Computed values

Formula & Theory & Remark & Result \\
\hline
reaction MoHCp(CO)3* → MoH(CO)3* + (Cp)* on Mo(110) & r²SCAN+rVV10//rev-vdW-DF2 & the same calculation in rev-vdW-DF2 missed its lab check; it probably has a faster way to split; only an estimate, as no saddle converged; further bonds break past the saddle & activation barrier from the adsorbed reactant 2.58 eV; energy of the transition state relative to the gas-phase reactant -3.40 eV \\
breakdown of Ru(CH$_2$CHCHCH$_2$)(CO)$_2$ already adsorbed on ruthenium (0001) into Ru(CH$_2$CHCHCH$_2$)(CO)* and CO* & optB88-vdW//rev-vdW-DF2 & the same calculation in rev-vdW-DF2 missed its lab check & activation barrier from the adsorbed reactant 0.29 eV \\